Q: What does HSE06 give for Ba2PBr (R-3m)?
A: The calculated least direct gap is 1.95 eV and the calculated band gap with spin-orbit coupling is 1.92 eV.

Q: What does r2SCAN+rVV10 give for trigonal KPr2Te3 (P-3m1) (remark: 4f moments left out)?
A: The net moment is 0.00 μB/atom.

Task: estimate the r2SCAN result for hexagonal Hf2Mn3Si (P6_3/mmc).
Answer: energy of formation -0.41 eV/atom

Q: What does r2SCAN give for the (011) face of orthorhombic CaZn2 (Imma) (remark: on (011), C next to Ca, H to Ca and Zn)?
A: The barrier to splitting adsorbed CH4 in r2SCAN is 1.48 eV, the barrier to splitting gaseous CH4 in r2SCAN is 1.321 eV, the energy of CH4's fragments side by side in r2SCAN is 0.80 eV and the transition-state energy for splitting CH4 in r2SCAN is 1.32 eV.

Task: estimate the r2SCAN+U result for Mn3TeO6 (R-3).
Answer: net moment 0.00 μB/atom

Q: What does r2SCAN+rVV10 give for the (102) surface of BiZr2O2 (I4/mmm)?
A: The work function is 3.69 eV.

Task: estimate the r2SCAN result for rhombohedral Y3HfN4 (R-3m).
Answer: calculated band gap 0.00 eV

Q: What does r2SCAN give for orthorhombic Zr4CuN2 (Cmcm)?
A: The energy of the cheapest swap of two unlike atoms is 4.07 eV.

Q: What does r2SCAN+U give for tetragonal ZrWO4 (I4_1/amd)?
A: The largest atomic moment is 1.13 μB, the magnetisation is 0.37 T and the lead of parallel spins over the best other order is 2 meV per magnetic atom.

Experiment gives PtS2 (CdI2 type, P-3m1) a formation enthalpy of -26.7 kcal/mol, or -0.386 eV/atom (298 K).
Q: What does HSE06 give for trigonal platinum disulfide (PtS2) (P-3m1)?
A: The energy of formation is -0.45 eV/atom.

Q: What does r2SCAN+U give for the (0001) surface of SrNi4O8 (R-3m) (remark: with the H2O split)?
A: The adsorption energy of H2O on a metal or metalloid ion is -1.85 eV and the adsorption energy of H2O on a metal or metalloid ion less that of NH3 is -0.72 eV.

Task: estimate the HSE06 result for trigonal BaRu2O6 (P-31m).
Answer: energy of formation -1.50 eV/atom

Task: estimate the r2SCAN+rVV10 result for La2Ag2Sn3 (Cmcm).
Answer: density 7.76 g/cm³, energy above competing phases 10 meV/atom, cohesive energy 4.27 eV/atom and states at Fermi level 0.25 per eV per atom

Q: What does r2SCAN+rVV10 give for monoclinic Zr5S2 (C2/c)?
A: The calculated band gap is 0.00 eV.

Task: estimate the r2SCAN+rVV10 result for WGeAs (C2/m).
Answer: net moment 0.00 μB/atom

Task: estimate the r2SCAN+U result for rhombohedral Ba7Ca2Mn5O20 (R-3m).
Answer: calculated band gap 1.50 eV